According to r2SCAN+rVV10, monoclinic BaGa2As2 (space group P2_1/c) has a net spin moment of 0.00 μB/atom.
At the r2SCAN+rVV10 level, LiHC2O2 (space group P-1) shows a net spin moment of 0.00 μB/atom.
According to DFT-r2SCAN, cubic Nd4CuTe3 (space group Pm-3m) (remark: 4f moments left out; the magnetic order is undecided) has a net spin moment of 0.14 μB/atom.
At the r2SCAN+rVV10 level, tetragonal USbAs (space group P4/nmm) shows a net spin moment of 0.00 μB/atom.
At the DFT-HSE06 level, rhombohedral La7Y24GaO48 (space group R-3) shows a net spin moment of 0.00 μB/atom.
According to DFT-r2SCAN, orthorhombic Ba3IrO5 (space group Immm) has a net spin moment of 0.00 μB/atom.
At the r2SCAN+rVV10 level, tetragonal Nd2CdSb4 (space group P-4m2) (remark: 4f moments left out) shows a net spin moment of 0.00 μB/atom.
At the DFT-r2SCAN level, tetragonal Hf24SnGe7O64 (space group P-42m) shows a net spin moment of 0.00 μB/atom.